Calculations on K2Cu(SeO4)2·6H2O [P21/c] with r2SCAN yield a first-order pressure coefficient of the electronic gap of -109 meV/GPa, a theoretical band-gap deformation potential dE_g/d ln V of 2.69 eV, a theoretical direct-gap volume deformation potential aV of 2.74 eV and a B of 24.7 GPa. Calculations on RuRhSrO₆ [#149] with r2SCAN yield a first-order pressure coefficient of the electronic gap of -8.6 meV/GPa, a theoretical band-gap deformation potential dE_g/d ln V of 0.76 eV, a theoretical direct-gap volume deformation potential aV of 0.51 eV, a slope of ln(magnetic moment) vs. ln(volume) of 0.56 and a B of 87.8 GPa.